Computed values

r2SCAN run on Mg4SnO5 (space group I4) finished: average volume per atom = 11.5 Å³ per atom
r2SCAN run on cubic MnMoAs (space group P-43m, #215) finished: average volume per atom = 15.3 Å³ per atom